Task: estimate the r2SCAN+rVV10 result for a 4-atom Co nanocluster on a bare rutile TiO₂(110) support (most stable structure that is 3D or stands on the surface) (remark: depends on the slab's thickness).
Answer: shortest Co-Co internuclear distance in the cluster 2.26 Å, shortest bond length to surface O 1.95 Å, cluster net charge from Bader analysis 1.44 e, cluster-projected net spin moment, Hirshfeld scheme 7.5 Bohr magnetons and energy to detach the cluster from the support with its shape held frozen (positive if bound) 5.83 eV